Calculated properties

GeHfO4 (space group Cmmm) was studied in PBEsol, where its theoretical smallest direct gap equals 1.425 eV.

Ba3O9Ti2Zr (space group P4/mmm) (-2.4% biaxial strain in the (001) plane) was studied in rigid-ion Morse (force field), where its energy relative to the unstrained cell equals 15.68 meV/atom and its mean in-plane stress, positive in tension equals -8.107 GPa.

Within PBE, wurtzite InN (space group P63mc) is found to have a lowest optical phonon at the zone centre (negative if imaginary) of 83.84 cm⁻¹.

MoTa (space group R-3m) was studied in PBE, where its formation energy equals 0.24 eV per atom.